DFT results

According to r²SCAN-D4//ωB97X-D3(BJ), SiH$_{3}$N(CH$_{3}$)$_{2}$ + PH$_{3}$ → CH$_{3}$N(CH$_{3}$)SiH$_{2}$PH$_{2}$ + H$_{2}$ (gas-phase protonolysis) has a ΔH$_{rxn}$ at 298 K of -20.1 kJ mol⁻¹. At the r²SCAN with semicore states level, an O atom (bonded to 1 In, 1 Ga and 1 Zn at 1.83 to 2.15 Å) (the higher in coupling of 2 such) in amorphous In-Ga-Zn oxide (In:Ga:Zn = 3:2:1) (defect-free, quenched sample 7) (remark: such values missed their lab check; a learned potential made the glass) shows a ¹⁷O NMR quadrupolar coupling parameter C_Q of 5.88 MHz. According to ωB97M-V//ωB97X-D3(BJ), the gas-phase reaction CoCp2 + C6H5OH → Co(OC6H5)Cp + CpH (second reactant: a molecular model of a phenolic hydroxyl; surface modeled: an oxidised carbon mask, or a resist) (remark: not checked against measurements; part of the path wasn't followed, so the barrier may be higher) has a doublet TS enthalpy relative to isolated reactants (T = 298 K) of 86.4 kJ mol⁻¹. According to HSE06, interstitial-type H defect near the boundary of non-crystalline HfO$_{2}$ on non-crystalline Al$_{2}$O$_{3}$ (5.8 Å from interface 1 in a-HfO$_{2}$, bonded to 1 O for q = +1 and to 3 Hf for q = -1) (remark: one site in one model; a metastable level; the H stays a proton, with its electrons on the stack's own atoms; this method missed its lab check) has a Franck–Condon (vertical) transition level from charge 0 to +1, above E$_{v}$ of a-HfO$_{2}$ of 3.72 eV, a Franck-Condon relaxation energy in charge state +1 after the vertical transition from 0 of 1.14 eV and a 1D configuration coordinate offset ΔQ, charge states +1/0 of 5.8 amu^½ Å. According to rev-vdW-DF2, the band of the Hf-O stretch of O bonded to Hf and Zr (mixed with the Zr-O stretch of O bonded to Hf and Zr; one mode per cell) at the reacting site after the step Zr-O-H* + HfCl4 → Zr-O-HfCl3* + HCl (earlier: ZrCl4 binds at O-H and loses Cl as HCl, then H2O replaces the grafted group's Cl with OH, releasing HCl (three times)) on α-cristobalite SiO$_{2}$(101) surface with 4.9 single silanol groups per nm² (simulation cell of 1.6 nm²) (remark: the product may have lower forms) has a mean bond length ⟨r⟩ of the stretching bonds of 1.965 Å. At the r²SCAN + one-dimensional multiphonon theory with HSE06 coupling level, the point defect Fe$_{\mathrm{Ti}}$ in anatase titanium dioxide (spin magnetic moments of 3 and 4 μB in charge states +1 and 0, respectively) (remark: the same atoms are lower as another defect; the host also self-traps holes; from an extrapolated curve; such values missed their lab check badly, and real capture can be far faster) shows a direct non-radiative multiphonon capture cross-section for holes at room temperature, defect initially in charge state 0 of 9.4e-17 cm². According to B3LYP-D4/C-PCM, the aqueous oxidation of the Si-Si bond of Si(OH)-Si at a corner of a ten-atom cage cut from silicon and capped with H, as on a (111) face (a cluster model of silicon) by H2O2 with F⁻ (3 further explicit waters, etchant at 1 mol/L, its parts already together, multistep oxidation) (remark: this method missed its lab check) has a Gibbs free energy increase at 25 °C between the two points that define the ωB97M-V barrier of 70.7 kJ mol⁻¹. At the HSE06-D3(BJ)//r²SCAN+rVV10 level, the reaction GaCl(g) + H* → GaHCl* (insertion in a surface bond) at a surface N atom on H-passivated InN(000-1) (H adatoms at 0.75 per surface atom, 1.30 nm² cell) (remark: not checked against measurements) shows an activation energy with respect to the adsorbed reactant of 2.05 eV, an apparent barrier referenced to separated reactants of 0.17 eV and an E$_{a}$,rev of 1.04 eV. According to HSE06 on r²SCAN geometries, an O atom (bonded to 2 In, 1 Ga and 1 Zn; 3.91 Å from the defect) at interstitial H (charge +1; as a hydroxyl; nearest metals Zn at 2.4 Å, Zn at 2.5 Å, Zn at 2.7 Å, Zn at 2.8 Å and Ga at 3.1 Å) in a-InGaZnO (In:Ga:Zn = 3:1:2) (remark: such values missed their lab check; a learned potential made the glass; the sign means little, as η is near 1) has a ¹⁷O NMR quadrupolar coupling parameter C_Q of -3.33 MHz. According to transition-state theory with Eckart tunneling on ωB97M-V//ωB97X-D3(BJ), the gas-phase oxygen transfer Ir(EtCp)(CO) + N2O → IrO(EtCp)(CO) + N2 (remark: this method missed its lab check on rates; needs a change of spin, so may be far slower; another path, which needs no crossing of spins, may set the rate; overstated, as the saddle lies below the reactants; strong spin-orbit coupling is left out; a far lower saddle may exist) has a log10 k (k in cm³ molecule⁻¹ s⁻¹, 100 °C, singlet path, high-pressure limit) of -12.4, a log10 k (k in cm³ molecule⁻¹ s⁻¹, 200 °C, singlet path, high-pressure limit) of -13.0, a log10 k (k in cm³ molecule⁻¹ s⁻¹, 300 °C, singlet path, high-pressure limit) of -13.3 and a log10 k (k in cm³ molecule⁻¹ s⁻¹, 400 °C, singlet path, high-pressure limit) of -13.6. At the HISS + one-dimensional multiphonon theory with HSE06 coupling level, a vacancy of Ti in tetragonal SrTiO3 (I4/mcm) (net spin 1 μB at charge -1 and 0 μB at charge -2, in a metastable form at charge -1) (remark: one charge is never the lowest (negative U); depends on the cell's size; may include a distortion of the host itself; from an extrapolated curve; other routes probably dominate; such values missed their lab check badly, and real capture can be far faster) shows a direct non-radiative multiphonon capture cross-section for holes at room temperature, defect initially in charge state -2 of 8.2e-15 cm². According to r²SCAN+rVV10, the band of the C-C stretch of CH3 bonded to C (mixed with the rock of CH3 bonded to C; the higher in wavenumber of 2 such; 3 modes per cell) at the reacting site after the step Si-H* + Hf(NEtMe)4 → Si-Hf(NEtMe)3* + HNEtMe on Si(111), with one H on each top Si atom (1.2 nm² cell) (remark: not checked against measurements; the product may have lower forms) has an absolute IR intensity A per cell (E-field perpendicular to the surface) of 0.4 km/mol.